Computed values

## ordered Hf0.5Zr0.5O2 (space group Cmmm, No. 65), Re(Hf)
HSE06 results
remark: spin-orbit coupling matters here, and is left out; less sure for a partly filled d or f shell; a charge may not be stable; the carriers may be the host's own; the host's gap may be too narrow
E(−2/−3) - E_VBM: 5.26 eV
E_CBM - E(−2/−3): 0.10 eV

## beta-gallium(III) oxide, Ca(Ga), on the 4i site with 6 O neighbours at a mean 2.00 Å
DD-RSH-CAM results
remark: the host's gap may be too wide; this method missed its lab check
E(+1/−1) - E_VBM: 1.96 eV
E_CBM - E(+1/−1): 3.77 eV